First-principles data

free-standing (101) slab of tetragonal (P42/nmc) Hf₀.₅Zr₀.₅O₂ with 3 cation layers, indexed with a = 3.6 Å, b = 3.6 Å, c = 5.2 Å, Hf and Zr on alternating planes, each surface with 4 × (2 F in place of one O) per 45 Å² / r2SCAN+rVV10 (remark: not checked against measurements; the film left that phase as it relaxed, and what it became depends on the search; the phase may yet survive in DFT) / surface excess stress per side of the slab, parallel to the 7.16 Å cell axis (negative if compressive) -1.24 N/m / surface excess stress per side of the slab, at right angles to the 7.16 Å cell axis (negative if compressive) -1.26 N/m / per-face excess shear stress magnitude along the 7.16 Å cell vector 0.47 N/m